First-principles data

## CaAgCuSi$_2$ (I$\bar{4}$m2)
AM05 results
lowest ω$_{opt}$(Γ) (< 0 if imaginary): 108.8 cm⁻¹

## AlZn2SbSO5 (P1), on the lattice of ScZn2SbSO5
DFT-r2SCAN results
lowest ω$_{opt}$(Γ) (< 0 if imaginary): 52.98 cm⁻¹

## RbTaF$_3$ (Pm$\bar{3}$m), -2.25% biaxial strain in the (001) plane, other dimensions held
DFT-PBEsol results
lowest ω$_{opt}$(Γ) (< 0 if imaginary): 76.74 cm⁻¹

## SiGe (P63mc), -0.5% biaxial strain in the (10-10) plane
DFT-HSE06 results
lowest ω$_{opt}$(Γ) (< 0 if imaginary): 67.32 cm⁻¹